[DFT-PBEsol] cubic RuCoCuAl in No. 216, (110) facet, 8.2 Å thick: density of states within about 0.2 eV of the Fermi level = 1.002 states/eV per atom, spin polarisation near the Fermi level = -48.42 %, largest spin moment on one atom = 1.565 μB